First-principles data

formula & space group & case & functional & remark & IP [eV] \\
\hline
MgZnAsCl & P3m1 & sheet, 1 layer & PBE+D3(BJ) & doubtful & 2.80 \\